Computed values

We ran r2SCAN+rVV10 on the reaction [C2H3O2]* + Ru(EtCp)(dmpd) → dmpd* + [C2H3O2]Ru(EtCp) (Ru(EtCp)(dmpd) = (2,4-dimethylpentadienyl)(ethylcyclopentadienyl)ruthenium) at a full inhibitor layer of acetic acid (bound by AcOH + NH2* → C2H3O2* + NH3; 4.3 per nm²) on amorphous Si3N4 with 4.3 NH2 and 4.3 NH per nm² (1.16 nm² cell) (remark: not checked against measurements; from a constrained structure, not a true saddle; its edge-sharing tetrahedra may be unusually reactive; one patch of a glass that a learned potential made; the slab has a lower form) and found that its transition-state energy (relative to the separated reactants) is 4.70 eV and its activation barrier (from the adsorbed state) is 5.65 eV.